First-principles data

With r2SCAN meta-GGA, we obtain for a (110) slab of rock salt scandium monoselenide (d_slab = 3.8 Å) a calculated E_gap of 0.00 eV.

Calculations on a neutral N interstitial in SrAgSi (space group I-4m2) (30-atom cell, from the pure elements) with HSE06 hybrid DFT (remark: doubtful: it includes the strain energy of another functional's geometry) yield an E_form of -0.90 eV.

With MACE-MPA-0 (machine-learned potential), we obtain for Mg2AgAlSe4 (space group I-42m, no. 121) a V/N of 26.2 Å³/atom.

Calculations on manganese replacing vanadium (site 2 of 2) in Ta4V3C7 (space group R-3m, no. 166) (16.7% Mn substitution) with r2SCAN meta-GGA yield a near-Fermi-level density of states (DOS, window half-width ≈ 0.4 eV) of 0.422 states/eV per atom, a spin polarisation near the Fermi level of -2.32 %, a total spin magnetic moment of the cell of 2.269 μB and a highest spin magnetic moment among all atomic sites of 2.648 μB.

Calculations on a (010) slab of CdZnS2 (space group Pmc21, no. 26) (d_slab = 6.9 Å) with BEEF-vdW yield an ionisation energy of 6.17 eV.

With HSE06 hybrid DFT, we obtain for gallium replacing boron in magnesium boron nitride (space group P4/mmm, no. 123) (1 of 8 replaced) a calculated energy of the lowest unoccupied state relative to the highest occupied state of 1.016 eV.

With HISS+SOC, we obtain for Ga4AlP4Sb (space group Cm, no. 8) a calculated E_gap of 1.67 eV.

With rev-vdW-DF2, we obtain for gold replacing niobium (11-fold site) in pentaniobium trisilicide (space group Fmmm, no. 69) (1 of 20 replaced) (remark: doubtful: it includes the strain energy of another functional's geometry) a substitutional energy of 1.99 eV.